r2SCAN ΔSCF predicts that a Ta atom (bonded to 2 O at 2.01 to 2.02 Å and 4 N at 2.11 to 2.38 Å; bonded to the added O; in the electrode's outer plane) at interstitial O (1.9 Å into the amorphous HfO2 from the electrode's outer plane) in a stack of sandwich of non-crystalline HfO<sub>2</sub> between TaN(001) slabs (oxygen content raised by 4.8 atoms per nm²) (remark: atoms' shifts narrowly missed their lab check; one small model of the interface; the stack has a lower, rebuilt form; includes a wider rearrangement of the stack) has a Ta 4f BE shift vs. the same atom without the defect of -0.10 eV.